DFT (r2SCAN) predicts that a substitutional Ge impurity at the C site in Zr₃AlC₂ MAX phase (space group P6₃/mmc) (with 25% germanium) has an a-axis length of 3.319 angstrom, a length of lattice vector c of 21.49 angstrom, a mean distance between the dopant and its 6 nearest neighbours of 2.899 angstrom and a ΔV/V (per-atom volumes) of 6.746 %.

DFT (r2SCAN) predicts that triclinic Ti₅Ni₄P₄ (space group P1̄) has an a-axis length of 3.488 angstrom, a lattice parameter b of 7.102 angstrom and a length of lattice vector c of 7.103 angstrom.

r²SCAN+D3(BJ) predicts that a substitutional I impurity at the Se site in hexagonal TaMo₃S₆Se₂ (space group P6̄m2) (1 in every 8 substituted) has an a-axis length of 3.245 angstrom, a length of lattice vector c of 25.08 angstrom, a mean distance between the dopant and its 3 nearest neighbours of 2.807 angstrom and a ΔV/V (per-atom volumes) of 0.968 %.

DFT (r2SCAN) gives orthorhombic SnSi₅CGe₅ (space group Pmm2) an a-axis length of 3.823 angstrom, a lattice parameter b of 3.848 angstrom and a length of lattice vector c of 16.48 angstrom.

r²SCAN+D3(BJ) gives a substitutional As impurity at the S site (site 5 of 5) in monoclinic Zr₄S₅SeTe₂ (space group Pm) (1 in every 15 substituted) an a-axis length of 9.107 angstrom, a lattice parameter b of 3.737 angstrom, a length of lattice vector c of 9.033 angstrom, a mean distance between the dopant and its 3 nearest neighbours of 2.642 angstrom and a ΔV/V (per-atom volumes) of -0.653 %.

DFT (r2SCAN) predicts that rhombohedral Zr₄O (space group R3̄) has an a-axis length of 5.653 angstrom and a length of lattice vector c of 31.12 angstrom.

DFT (r2SCAN) gives a substitutional Ga impurity at the Al site in Heusler TiCo₂Al (1 in every 8 substituted) an a-axis length of 5.798 angstrom, a mean distance between the dopant and its 8 nearest neighbours of 2.522 angstrom and a ΔV/V (per-atom volumes) of -0.049 %.

DFT (r2SCAN) predicts that hexagonal Mn₄ZnGaC₂ (space group P6̄m2) has an a-axis length of 2.871 angstrom and a length of lattice vector c of 12.64 angstrom.